a-InGaZnO4 at a low density of 5.53 g/cm³, O atom (bonded to 1 In and 2 Ga; 2.57 Å from the defect) at an O vacancy holding one H (charge -1; as H on metal; the missing O was bonded to 1 In, 2 Ga and 1 Zn; nearest metals Ga at 1.8 Å, In at 2.5 Å, Ga at 2.5 Å, Zn at 2.7 Å and Zn at 2.9 Å) by LAK on r2SCAN geometries (remark: such values missed their lab check; a learned potential made the glass; it may ionize in a larger cell; metals trap two of the electrons, and in HSE06 such forms are almost never as stable as charge +1; includes a lasting rearrangement of the glass) => ¹⁷O QCC (C_Q) 5.33 MHz
amorphous InGaZnO_x (In/Ga/Zn molar ratio 2/1/1), O atom (bonded to 2 In and 2 Ga; 3.24 Å from the defect) at interstitial H (charge -1; as a hydroxyl; nearest metals In at 2.8 Å, In at 2.8 Å, In at 2.9 Å, In at 3.0 Å and In at 3.1 Å) by r2SCAN (remark: such values missed their lab check; a learned potential made the glass; it may ionize in a larger cell; metals trap two of the electrons, and in HSE06 such forms are almost never as stable as charge +1; includes a lasting rearrangement of the glass) => ¹⁷O QCC (C_Q) 4.16 MHz, quadrupolar asymmetry parameter ηQ 0.81
amorphous In-Ga-Zn oxide (In:Ga:Zn = 10:1:1), O atom (bonded to 3 In and 1 Ga; 3.52 Å from the defect) at interstitial H (charge -1; as H on metal; nearest metals In at 1.8 Å, In at 2.1 Å, In at 2.8 Å, In at 2.8 Å and In at 2.8 Å) by LAK on r2SCAN geometries (remark: such values missed their lab check; a learned potential made the glass; usually not the lowest form at this charge) => ¹⁷O QCC (C_Q) -2.70 MHz
amorphous In-Zn oxide (In:Zn = 1:3), O atom (bonded to 3 In and 1 Zn at 2.15 to 2.17 Å), defect-free, quenched sample 4 by HSE06 on r2SCAN geometries (remark: such values missed their lab check; a learned potential made the glass) => ¹⁷O QCC (C_Q) 1.86 MHz
amorphous In-Ga-Zn oxide (In:Ga:Zn = 1:3:2), O atom (bonded to 3 Ga; 3.09 Å from the defect) at interstitial H (charge +1; as a hydroxyl; nearest metals Ga at 2.3 Å, Zn at 2.4 Å, Ga at 3.3 Å, Zn at 3.3 Å and Zn at 3.4 Å) by r2SCAN (remark: such values missed their lab check; a learned potential made the glass) => ¹⁷O QCC (C_Q) 5.73 MHz, quadrupolar asymmetry parameter ηQ 0.53
amorphous InGaZnO_x (In/Ga/Zn molar ratio 2/1/3), O atom (bonded to 2 In, 1 Ga and 1 Zn; to 1 In, 1 Ga and 2 Zn without the defect; 2.58 Å from the defect) at an O vacancy holding one H (charge +1; as H on metal; the missing O was bonded to 2 In and 2 Zn; nearest metals In at 1.9 Å, Zn at 1.9 Å, In at 2.4 Å, Zn at 2.4 Å and Zn at 3.7 Å) by r2SCAN (remark: such values missed their lab check; a learned potential made the glass; the sign means little, as η is near 1) => ¹⁷O QCC (C_Q) -3.58 MHz, quadrupolar asymmetry parameter ηQ 1
amorphous InGaZnO_x (In/Ga/Zn molar ratio 3/1/1), O atom (bonded to 2 In and 2 Zn at 1.99 to 2.19 Å), pristine, quenched model 4 by HSE06 on r2SCAN geometries (remark: such values missed their lab check; a learned potential made the glass) => ¹⁷O QCC (C_Q) 2.27 MHz
amorphous In-Ga-Zn oxide (In:Ga:Zn = 1:3:6), O atom (bonded to 2 In and 1 Zn; 3.69 Å from the defect) at an O vacancy (charge 0; the missing O was bonded to 1 In, 1 Ga and 1 Zn; nearest metals Ga at 1.7 Å, In at 1.8 Å, Zn at 2.5 Å, Zn at 3.3 Å and Zn at 3.5 Å) by r2SCAN (remark: such values missed their lab check; a learned potential made the glass) => ¹⁷O QCC (C_Q) 4.63 MHz, quadrupolar asymmetry parameter ηQ 0.86